{"compound": "sodium hexachloromolybdate(III) (Na3MoCl6)", "space_group": "P-31c", "system": "calculated at 300 K", "method": "r2SCAN+U+rVV10", "phonon thermal conductivity along the a axis [W/(m·K)]": 0.92, "b-axis lattice thermal conductivity [W/(m·K)]": 0.92, "c-axis lattice thermal conductivity [W/(m·K)]": 1.1}
{"compound": "La2ThS5", "space_group": "Pnma", "system": "calculated at 600 K", "method": "r2SCAN meta-GGA", "50% thermal conductivity accumulation frequency at 100 nm grain size [1/cm]": 45, "90% thermal conductivity accumulation frequency at 100 nm grain size [1/cm]": 118}
{"compound": "BaGa2Se2S2", "space_group": "Cccm", "method": "r2SCAN+rVV10 and r2SCAN", "electron Fröhlich parameter α_e": 1.25, "electron polaron binding energy E_p [meV]": 34, "electron polaron effective mass [m_e]": 0.52, "Frohlich coupling strength for holes": 1.95, "polaronic binding energy of a hole [meV]": 55, "m_pol (holes) [m_e]": 1.4}
{"compound": "BiSiSe3", "space_group": "R-3", "method": "r2SCAN+rVV10", "coefficient of thermal expansion (CTE) in the a direction at 300 K [ppm/°C]": 8.5, "b-axis CTE at 300 K [ppm/°C]": 8.5, "axial thermal expansivity α_c at 300 K [ppm/°C]": 19.5}
{"compound": "Rb3BP2", "space_group": "C2/c", "system": "at 300 K", "method": "r2SCAN+rVV10", "50% thermal conductivity accumulation frequency at 100 nm grain size [1/cm]": 30, "90% thermal conductivity accumulation frequency at 100 nm grain size [1/cm]": 74}
{"compound": "Cu2GaAlSe4", "space_group": "I-4", "method": "r2SCAN meta-GGA", "formation energy [eV per atom]": -0.66}
{"compound": "L12 Ni3Ge", "space_group": "Pm-3m", "method": "r2SCAN meta-GGA", "TCR at 300 K [% per K]": 0.37, "volume resistivity at 77 K [micro-ohm cm]": 5.5, "ρ_wire (8 nm, 300 K, best of three axes) [micro-ohm cm]": 67, "current-weighted MFP at 300 K [nm]": 10, "transport relaxation time τ_tr (Drude model, 300 K) [fs]": 36, "electronic thermal conductivity LσT at 300 K (Wiedemann–Franz) [W/(m·K)]": 19}
{"compound": "ScNbS4", "space_group": "C2/m", "system": "conduction-band electrons", "method": "HSE06 + SOC", "thermoelectric power at 900 K and a carrier density of 1e+18 cm⁻³ [μV/K]": -46, "thermoelectric power at 900 K and a carrier density of 1e+19 cm⁻³ [μV/K]": -120, "thermoelectric power at 900 K and a carrier density of 1e+20 cm⁻³ [μV/K]": -232, "thermoelectric power at 900 K and a carrier density of 1e+21 cm⁻³ [μV/K]": -88}
{"compound": "SbSiSe3", "space_group": "R-3", "system": "conduction-band electrons", "method": "r2SCAN + SOC", "remark": "The undoped crystal's own electrons and holes change the coefficient by 10 μV/K or more up to 10¹⁸ per cm³ at 900 K, and the second set's often at heavier doping and lower temperature too. Those values hang on the gap, and on giving electrons and holes the same relaxation time. r2SCAN usually makes a gap too narrow. HSE06 gives these bands a gap of 0.89 eV", "thermoelectric power at 600 K and a carrier density of 1e+18 cm⁻³ [μV/K]": -429, "thermoelectric power at 600 K and a carrier density of 1e+19 cm⁻³ [μV/K]": -250, "thermoelectric power at 600 K and a carrier density of 1e+20 cm⁻³ [μV/K]": -159, "thermoelectric power at 600 K and a carrier density of 1e+21 cm⁻³ [μV/K]": -91}
{"compound": "Bi2Sn4Se7", "space_group": "C2/m", "method": "r2SCAN+rVV10", "average on-site harmonic force constant for bismuth [N/m]": 65, "average on-site harmonic force constant for tin [N/m]": 53, "average on-site harmonic force constant for selenium [N/m]": 56}
{"compound": "CrB-type nickel monoboride", "method": "r2SCAN meta-GGA", "root-mean-square displacement of Ni along one axis at 298 K [Å]": 0.064, "root-mean-square displacement of B along one axis at 298 K [Å]": 0.067}
{"compound": "KC6O3NH2Cl2", "space_group": "P-1", "system": "conduction-band electrons", "method": "r2SCAN + SOC", "remark": "The undoped crystal's own electrons and holes change the coefficient by 10 μV/K or more up to 10¹⁸ per cm³ at 900 K, and the second set's often at heavier doping and lower temperature too. Those values hang on the gap, and on giving electrons and holes the same relaxation time. r2SCAN usually makes a gap too narrow. HSE06 gives these bands a gap of 2.19 eV; The electrons are so heavy that they may hop rather than move in bands, which the calculation assumes", "thermoelectric power at 900 K and a carrier density of 1e+18 cm⁻³ [μV/K]": -616, "thermoelectric power at 900 K and a carrier density of 1e+19 cm⁻³ [μV/K]": -573, "thermoelectric power at 900 K and a carrier density of 1e+20 cm⁻³ [μV/K]": -375, "thermoelectric power at 900 K and a carrier density of 1e+21 cm⁻³ [μV/K]": -172}